[DFT (PBEsol)] Sm8RhPd7Sb16 (I-4m2): bulk modulus = 78 GPa
[r2SCAN meta-GGA] BiCu3Se4 (I-42m): shear modulus = 17 GPa, Young's modulus = 47 GPa
[r2SCAN meta-GGA] Nb5C2 (C2/c): volume = 14.8 Å³ per atom
[HSE06 hybrid DFT] CsC2AsH6Se2 (C2/c): calculated band gap = 3.46 eV